DFT results

- Al8Mn4Nd in No. 139: r2SCAN meta-GGA Nd 5d orbital occupancy per atom 2.6, E_F-referenced center of mass of the occupied Nd 5d partial DOS -2.50 eV, Mn 3d orbital occupancy per atom 5.8, E_F-referenced center of mass of the occupied Mn 3d partial DOS -2.44 eV, Al 3p orbital occupancy per atom 2.3, E_F-referenced center of mass of the occupied Al 3p partial DOS -3.56 eV
- GaIrZr in No. 62: r2SCAN meta-GGA ε_2^inter(0.5 eV) 59, ε_2^inter(0.75 eV) 45, ε_2^inter(1 eV) 42, ε_2^inter(1.25 eV) 32, ε_2^inter(1.5 eV) 25, ε_2^inter(2 eV) 17
- TaTiSe in No. 129: r²SCAN+rVV10 (remark: metallic, and in good metals electrons carry most of the heat) ratio of bulk to shear moduli (K/G) 1.49, longitudinal wave speed c_L 3.86 km s⁻¹, speed of sound (transverse waves) 2.30 km s⁻¹, Debye-averaged speed of sound 2.54 km s⁻¹, T_D 286 K, κ_L,min 0.67 W/m-K
- WLaN3 in No. 160: r²SCAN shifted to the HSE06 gap computed absorption onset relative to the band gap 1.24 eV, energy at which direct absorption first reaches 10 per micrometre 2.78 eV, direct-transition absorption coefficient α(589 nm) 0.00 per μm, ideal solar cell efficiency for a 0.5 μm thick absorber with direct absorption only 3.9 %
- C13H8N2O5 in Fdd2: r²SCAN+rVV10 formation energy per atom -0.10 eV atom⁻¹
- Rh3RuFe in No. 11: r2SCAN meta-GGA Fe 3d orbital occupancy per atom 6.4, E_F-referenced center of mass of the occupied Fe 3d partial DOS -3.51 eV, Ru 4d orbital occupancy per atom 7.2, E_F-referenced center of mass of the occupied Ru 4d partial DOS -3.06 eV, Rh 4d orbital occupancy per atom 8.2, E_F-referenced center of mass of the occupied Rh 4d partial DOS -3.03 eV
- ZnSc3O in No. 12: r2SCAN meta-GGA Sc 3d partial density of states at the Fermi level per eV per Sc atom 0.64, Zn 3d partial density of states at the Fermi level per eV per Zn atom 0.015, O 2p partial density of states at the Fermi level per eV per O atom 0.034
- C17H15N2O2 in No. 9: r²SCAN+rVV10 average Bader volume of C 10.4 Å3, average Bader volume of H 5.9 Å3, average Bader volume of O 15.3 Å3, average Bader volume of N 10.2 Å3
- Sc4Rh2Cu3 in C2/m: r2SCAN meta-GGA average Bader volume of Sc 10.9 Å3, average Bader volume of Rh 24.8 Å3, average Bader volume of Cu 17.7 Å3
- Ga4MnMgSe8 in No. 5: HSE06 hybrid DFT computed band gap 2.83 eV
- MnTi3(PO4)6 in R3: r²SCAN+U net spin moment 0.15 μB/atom
- Ni5Sc4Sr in No. 123: r2SCAN meta-GGA Sr 4d partial density of states at the Fermi level per eV per Sr atom 0.64, Sc 3d partial density of states at the Fermi level per eV per Sc atom 0.52, Ni 3d partial density of states at the Fermi level per eV per Ni atom 0.34
- Ir3Sr2 in No. 64: r2SCAN meta-GGA formation energy per atom -0.33 eV atom⁻¹
- La4CoAl in F-43m: r2SCAN meta-GGA DOS at the Fermi level 1.01 per eV per atom
- CeCsCl4 in No. 63: r²SCAN+U computed band gap 2.13 eV
- chalcopyrite-ordered GaInAs2: r²SCAN+rVV10 EFG V_zz (In) 1.71 ×10²¹ V/m², quadrupole asymmetry parameter for indium 0.00, magnitude of C_Q(In) 31.8 MHz, highest In NQR frequency 5.31 MHz, EFG V_zz (Ga) -0.56 ×10²¹ V/m², quadrupole asymmetry parameter for gallium 0.00